An ordered monolayer of the amine C6H7N (R-NH2 → RNH2*, R = phenyl) on bare TiO2(110) in the rutile structure (surface density 3.49 molecules per nm², 2 in each cell) was studied in rev-vdW-DF2 (remark: this kind of calculation missed its lab check; sensitive to the slab's thickness), where its monolayer thickness d between the uppermost atoms of the uncoated substrate and of the molecules, neglecting H equals 4.0 Å.

Within rev-vdW-DF2, an ordered monolayer of the amine C6H7N (R-NH2 → RNH2*, R = phenyl) on bare hexagonal La2O3(0001) (4.99 molecules per nm², 2 per cell) (remark: this kind of calculation missed its lab check) is found to have a monolayer thickness d between the uppermost atoms of the uncoated substrate and of the molecules, neglecting H of 5.9 Å.

An ordered monolayer of C6H6O (R-OH → RO* + H*, R = phenyl, H* on a surface anion) on bare tetragonal SrTiO3(001), SrO-ended (surface density 3.3 molecules per nm², 1 in each cell) was studied in rev-vdW-DF2 (remark: this kind of calculation missed its lab check), where its monolayer thickness d between the uppermost atoms of the uncoated substrate and of the molecules, neglecting H equals 4.5 Å.

Within rev-vdW-DF2, an ordered monolayer of the thiol C11H24S (R-SH → RS* + ½ H2, R = undecyl) on pristine (111) facet of Ir (surface density 3.93 molecules per nm², 1 in each cell) (remark: this kind of calculation missed its lab check) is found to have a monolayer thickness d between the uppermost atoms of the uncoated substrate and of the molecules, neglecting H of 11.7 Å.

Within rev-vdW-DF2, an ordered monolayer of the carboxylic acid C13H10O2 (R-COOH → RCOO* + ½ H2, R = biphenyl-4-yl) on bare Cu(100) (5.26 molecules per nm², 2 per cell) (remark: this kind of calculation missed its lab check) is found to have a monolayer thickness d between the uppermost atoms of the uncoated substrate and of the molecules, neglecting H of 11.0 Å.

An ordered monolayer of the carboxylic acid C11H5F17O2 (R-COOH → RCOO* + ½ H2, R = 1H,1H,2H,2H-perfluorodecyl) on bare Ti(0001) (2.69 molecules per nm², 1 per cell) was studied in rev-vdW-DF2 (remark: this kind of calculation missed its lab check; r2SCAN+rVV10's magnetism here may be an artefact; a carboxylate has bent over, and binds through its carbon too; without spin, though the layer may be magnetic), where its monolayer thickness d between the uppermost atoms of the uncoated substrate and of the molecules, neglecting H equals 11.4 Å.

An ordered monolayer of the phosphonic acid C18H39O3P (R-PO(OH)2 → RPO3* + H2, R = octadecyl) on bare Ta(110) (5.21 molecules per nm², 2 per cell) was studied in rev-vdW-DF2 (remark: this kind of calculation missed its lab check), where its monolayer thickness d between the uppermost atoms of the uncoated substrate and of the molecules, neglecting H equals 23.6 Å.

An ordered monolayer of the alcohol C18H38O (R-OH → RO* + H*, R = octadecyl, H* on a surface anion) on bare β-Ga2O3(010) (surface density 1.46 molecules per nm², 1 in each cell) was studied in rev-vdW-DF2 (remark: this kind of calculation missed its lab check; includes a rearrangement of the surface), where its monolayer thickness d between the uppermost atoms of the uncoated substrate and of the molecules, neglecting H equals 7.6 Å.

Within rev-vdW-DF2, an ordered monolayer of the carboxylic acid C12H24O3 (R-COOH → RCOO* + H*, R = 11-hydroxyundecyl, H* on a surface anion) on adsorbate-free wurtzite-structure ZnO(10-10) (surface density 4.47 molecules per nm², 3 in each cell) (remark: this kind of calculation missed its lab check) is found to have a monolayer thickness d between the uppermost atoms of the uncoated substrate and of the molecules, neglecting H of 14.4 Å.